Relaxed structures from a DFT study of these cases:
- a 2-atom Bi cluster on θ-TaN(0001), with a full layer of NH in the places of the next N
- a single Bi adatom on θ-TaN(0001), with a full layer of NH in the places of the next N
- a 3-atom Bi cluster on θ-TaN(0001), with a full layer of NH in the places of the next N
- a 4-atom Bi cluster on θ-TaN(0001), with a full layer of NH in the places of the next N

They can include metastable forms and reference structures, such as a clean host or a free molecule. Learned potentials proposed many of the starting structures, and made any amorphous part.

A slab (Bi4H12N48Ta48, net moment 1.1 μB), relaxed in r2SCAN+rVV10 with the first 36 atoms held:
112
Lattice="10.1499 0 0 -5.0749 8.79 0 0 0 29.4" pbc="T T F"
Ta 0 0 2
Ta 5.075 0 2
Ta 2.537 1.465 2
Ta 7.612 1.465 2
Ta 0 2.93 2
Ta 5.075 2.93 2
Ta -2.538 4.395 2
Ta 2.537 4.395 2
Ta 0 5.86 2
Ta 5.075 5.86 2
Ta -2.538 7.325 2
Ta 2.537 7.325 2
N 3.383 0 3.44
N 8.458 0 3.44
N 0.846 1.465 3.44
N 5.921 1.465 3.44
N -1.692 2.93 3.44
N 3.383 2.93 3.44
N 0.846 4.395 3.44
N 5.921 4.395 3.44
N -1.692 5.86 3.44
N 3.383 5.86 3.44
N -4.229 7.325 3.44
N 0.846 7.325 3.44
Ta 0 0 4.88
Ta 5.075 0 4.88
Ta 2.537 1.465 4.88
Ta 7.612 1.465 4.88
Ta 0 2.93 4.88
Ta 5.075 2.93 4.88
Ta -2.538 4.395 4.88
Ta 2.537 4.395 4.88
Ta 0 5.86 4.88
Ta 5.075 5.86 4.88
Ta -2.538 7.325 4.88
Ta 2.537 7.325 4.88
N 3.383 0 6.314
N 8.458 0 6.315
N 0.846 1.465 6.314
N 5.92 1.465 6.313
N -1.692 2.93 6.314
N 3.383 2.93 6.315
N 0.845 4.395 6.314
N 5.921 4.395 6.314
N -1.692 5.86 6.316
N 3.383 5.86 6.314
N -4.229 7.325 6.314
N 0.846 7.325 6.314
Ta 0 0 7.769
Ta 5.074 0 7.769
Ta 2.537 1.465 7.77
Ta 7.612 1.465 7.768
Ta 0 2.93 7.77
Ta 5.075 2.93 7.768
Ta -2.538 4.395 7.77
Ta 2.537 4.395 7.769
Ta 0 5.86 7.769
Ta 5.075 5.86 7.77
Ta -2.538 7.325 7.769
Ta 2.537 7.325 7.77
N 3.389 0 9.174
N 8.458 0 9.171
N 0.844 1.47 9.175
N 5.917 1.46 9.171
N -1.686 2.93 9.174
N 3.384 2.93 9.171
N 0.843 4.39 9.174
N 5.918 4.4 9.173
N -1.693 5.859 9.173
N 3.388 5.861 9.174
N 0.842 7.33 9.174
N 5.918 7.32 9.173
Ta 5.074 -0.001 10.639
Ta 10.136 0 10.636
Ta 2.546 1.479 10.641
Ta 7.621 1.452 10.633
Ta 0.001 2.93 10.642
Ta 5.059 2.931 10.632
Ta -2.53 4.408 10.642
Ta 2.544 4.383 10.636
Ta -0.017 5.859 10.636
Ta 5.074 5.862 10.64
Ta -2.53 7.311 10.636
Ta 2.545 7.339 10.641
N 8.461 0.001 11.866
N 0.852 1.453 11.871
N 5.928 1.478 11.852
N 3.384 2.934 11.866
N 8.446 2.927 11.868
N 0.853 4.408 11.869
N 5.923 4.385 11.866
N -1.691 5.862 11.871
N 3.371 5.859 11.87
N -4.222 7.337 11.868
N 0.85 7.312 11.867
N -1.705 8.788 11.866
H 8.483 0.03 12.878
H 0.86 1.436 12.884
H 5.936 1.499 12.866
H 8.435 2.891 12.882
H 3.404 2.969 12.878
H 0.864 4.424 12.881
H 5.898 4.372 12.88
H -1.689 5.865 12.883
H 3.353 5.855 12.883
H 0.832 7.289 12.88
H -4.213 7.354 12.881
H -1.716 8.757 12.88
Bi 6.793 0.03 15.41
Bi 4.171 1.445 15.411
Bi 6.709 3.009 15.438
Bi 5.88 1.474 17.864

A slab (Bi4H12N48Ta48), relaxed in RPBE with the first 36 atoms held:
112
Lattice="10.1499 0 0 -5.0749 8.79 0 0 0 29.4" pbc="T T F"
Ta 0 0 2
Ta 5.075 0 2
Ta 2.537 1.465 2
Ta 7.612 1.465 2
Ta 0 2.93 2
Ta 5.075 2.93 2
Ta -2.538 4.395 2
Ta 2.537 4.395 2
Ta 0 5.86 2
Ta 5.075 5.86 2
Ta -2.538 7.325 2
Ta 2.537 7.325 2
N 3.383 0 3.44
N 8.458 0 3.44
N 0.846 1.465 3.44
N 5.921 1.465 3.44
N -1.692 2.93 3.44
N 3.383 2.93 3.44
N 0.846 4.395 3.44
N 5.921 4.395 3.44
N -1.692 5.86 3.44
N 3.383 5.86 3.44
N -4.229 7.325 3.44
N 0.846 7.325 3.44
Ta 0 0 4.88
Ta 5.075 0 4.88
Ta 2.537 1.465 4.88
Ta 7.612 1.465 4.88
Ta 0 2.93 4.88
Ta 5.075 2.93 4.88
Ta -2.538 4.395 4.88
Ta 2.537 4.395 4.88
Ta 0 5.86 4.88
Ta 5.075 5.86 4.88
Ta -2.538 7.325 4.88
Ta 2.537 7.325 4.88
N 3.383 0 6.335
N 8.458 0 6.335
N 0.846 1.465 6.335
N 5.92 1.465 6.335
N -1.692 2.93 6.335
N 3.383 2.93 6.335
N 0.846 4.395 6.335
N 5.92 4.395 6.335
N -1.692 5.86 6.335
N 3.383 5.86 6.335
N -4.229 7.325 6.335
N 0.846 7.325 6.335
Ta 0 0 7.814
Ta 5.075 0 7.814
Ta 2.537 1.465 7.814
Ta 7.612 1.465 7.814
Ta 0 2.93 7.814
Ta 5.074 2.93 7.814
Ta -2.538 4.395 7.814
Ta 2.537 4.395 7.814
Ta 0 5.86 7.814
Ta 5.075 5.86 7.814
Ta -2.538 7.325 7.814
Ta 2.537 7.325 7.814
N 3.383 0 9.24
N 8.457 0 9.24
N 0.846 1.465 9.24
N 5.92 1.465 9.24
N 3.383 2.93 9.24
N 8.457 2.93 9.24
N 0.845 4.395 9.24
N 5.92 4.394 9.24
N -1.692 5.86 9.24
N 3.383 5.86 9.24
N -4.229 7.325 9.24
N 0.845 7.326 9.24
Ta -0.001 0 10.725
Ta 5.075 0 10.724
Ta 2.536 1.465 10.726
Ta 7.612 1.465 10.724
Ta -0.001 2.93 10.725
Ta 5.075 2.93 10.725
Ta -2.538 4.396 10.726
Ta 2.537 4.395 10.726
Ta 0 5.86 10.725
Ta 5.075 5.86 10.726
Ta -2.538 7.325 10.726
Ta 2.537 7.325 10.726
N 3.383 0 11.984
N 8.458 0 11.983
N 0.844 1.465 11.984
N 5.921 1.464 11.982
N -1.692 2.93 11.983
N 3.383 2.93 11.984
N 0.845 4.395 11.984
N 5.92 4.395 11.984
N -1.692 5.861 11.984
N 3.383 5.859 11.985
N -4.23 7.325 11.984
N 0.845 7.325 11.983
H 8.457 0.009 13.001
H 0.838 1.465 13.002
H 5.922 1.464 13
H 3.39 2.932 13.002
H 8.457 2.924 13.001
H 0.846 4.395 13.001
H 5.914 4.39 13.002
H -1.69 5.864 13.002
H 3.384 5.857 13.002
H -4.229 7.326 13.001
H 0.837 7.329 13.001
H -1.684 8.788 13.002
Bi 4.239 1.392 16.622
Bi 6.816 2.966 16.633
Bi 1.816 8.738 16.634
Bi 5.972 1.435 19.101
